Simulation summary

r2SCAN meta-GGA gives antiperovskite BiMg₃N a mean onsite force constant of the magnesium atoms of 90 N/m, a mean onsite force constant of the bismuth atoms of 105 N/m and a mean onsite force constant of the nitrogen atoms of 138 N/m. r2SCAN+rVV10 predicts that MgCdSe2 (Cm) has a mean onsite force constant of the magnesium atoms of 99 N/m, a mean onsite force constant of the cadmium atoms of 91 N/m and a mean onsite force constant of the selenium atoms of 116 N/m.